Calculated properties

intermetallic Ag<sub>2</sub>PdAl in No. 216
functional: PET-MAD-S 1.6 (machine-learned potential)
lowest optical-branch frequency at the BZ center (negative for an imaginary mode): 121.3 cm^-1

wurtzite indium nitride in No. 186, (0001)-plane biaxial strain: +1%
functional: PBE+D3
lowest optical-branch frequency at the BZ center (negative for an imaginary mode): 83.77 cm^-1

BaAg2Se2 in I4/mmm, +2% biaxial strain in the (001) plane, other dimensions held
functional: SevenNet-0 (machine-learned potential)
lowest optical-branch frequency at the BZ center (negative for an imaginary mode): 34.78 cm^-1

In<sub>2</sub>AlAsSb<sub>2</sub> in No. 156, P = 6 GPa
functional: PBE
lowest optical-branch frequency at the BZ center (negative for an imaginary mode): 15.34 cm^-1